First-principles data

r2SCAN run on TaV2C2 (#70) finished: cell volume per atom = 11 Å^3/atom
r2SCAN run on ZnRh2O5 (Cmcm) finished: calculated lowest direct bandgap = 0.30 eV
PBEsol run on FeNb6O4 (#123) finished: bulk elastic modulus = 218 GPa
r2SCAN+rVV10 run on BaCuCl4 (Cmc21) finished: largest site-resolved magnetic moment = 0.51 μ_B, saturation magnetization = 0.00 T, ferromagnetic stabilization energy relative to the lowest competing magnetic order = -56 meV per magnetic atom